We ran SevenNet-l3i5+D3(BJ) (machine-learned potential) on Ba2SrTi3O9 in Pmm2 (uniaxial strain ε = -0.5% along [100]) and found that its energy relative to the unstrained cell is 0.213 meV/atom and its uniaxial stress, positive in tension is -1.063 GPa.
We ran PET-OMat-S (machine-learned potential) on Co3O4 (cobalt(II,III) oxide) in Fd-3m (biaxially strained by -1.5% in the (001) plane) and found that its energy relative to the unstrained cell is 2.945 meV/atom and its mean in-plane stress, positive in tension is -3.403 GPa.
We ran MACE-MPA-0 (machine-learned potential) on VTiNbO6 in Cm (+3% biaxial strain in the (001) plane) and found that its energy relative to the unstrained cell is 15.13 meV/atom and its mean in-plane stress, positive in tension is 6.714 GPa.
When SnSi4Ge5 in Imm2 (-1% biaxial strain in the (001) plane) is calculated with PBEsol, the energy relative to the unstrained cell is 2.228 meV/atom and the mean in-plane stress, positive in tension is -1.462 GPa.
When SnGeSi4O12 in C2 (biaxially strained by -1.6% in the (001) plane) is calculated with MS2 (remark: doubtful: it includes the strain energy of another functional's geometry), the energy relative to the unstrained cell is 1.812 meV/atom.
When YSc in P-6m2 (+2.4% biaxial strain in the (0001) plane, other dimensions held) is calculated with PET-MAD-S 1.6 (machine-learned potential), the energy relative to the unstrained cell is 10.94 meV/atom and the mean in-plane stress, positive in tension is 2.430 GPa.
We ran PBEsol on Li6AsO5Cl in F-43m (biaxially strained by +1.5% in the (001) plane) and found that its energy relative to the unstrained cell is 1.224 meV/atom and its mean in-plane stress, positive in tension is 1.411 GPa.
We ran PBEsol on In2GaPAs2 in Cm (-2% biaxial strain in the (001) plane) and found that its energy relative to the unstrained cell is 7.021 meV/atom and its mean in-plane stress, positive in tension is -2.266 GPa.
When a free-standing 2D crystal of ordered Hf0.75Zr0.25Se1.75Te0.25 (ε_biax = +4.8% in plane) is calculated with PET-OMat-S (machine-learned potential), the energy relative to the unstrained cell is 40.12 meV/atom and the mean in-plane stress, positive in tension is 2.933 N/m.
When ScCrH2 in Pmmm (uniaxial strain ε = +2% along [001]) is calculated with MACE-MPA-0 (machine-learned potential), the energy relative to the unstrained cell is 1.177 meV/atom and the uniaxial stress, positive in tension is 1.802 GPa.
We ran PBE on SrTiO3 (strontium titanate) in R3m (biaxially strained by +2.25% in the (11-20) plane) (remark: doubtful: the cells may differ in a second way, such as a distortion that only some of them made, so their differences needn't come from the stated change) and found that its energy relative to the unstrained cell is 9.408 meV/atom.
When a free-standing 2D crystal of ordered InTe0.5Se0.5 (ε_biax = -1% in plane) is calculated with PBEsol, the energy relative to the unstrained cell is 1.189 meV/atom and the mean in-plane stress, positive in tension is -0.313 N/m.
When zinc-blende indium arsenide in F-43m (+2.4% biaxial strain in (111), no Poisson relaxation) is calculated with PBEsol+D3(BJ), the energy relative to the unstrained cell is 13.76 meV/atom and the mean in-plane stress, positive in tension is 3.095 GPa.
We ran PBE on NbN (niobium nitride) in I41md (biaxially strained by -2.25% in the (001) plane) and found that its energy relative to the unstrained cell is 28.43 meV/atom and its mean in-plane stress, positive in tension is -18.92 GPa.
We ran PET-MAD-S 1.6 (machine-learned potential) on ScInGa2O6 in R3 (+1.5% biaxial strain in the (0001) plane) and found that its energy relative to the unstrained cell is 5.978 meV/atom and its mean in-plane stress, positive in tension is 5.896 GPa.
When Pb4Sn3Se7 in R-3m (biaxially strained by +2% in the (0001) plane) is calculated with vdW-DF, the energy relative to the unstrained cell is 5.588 meV/atom and the mean in-plane stress, positive in tension is 1.318 GPa.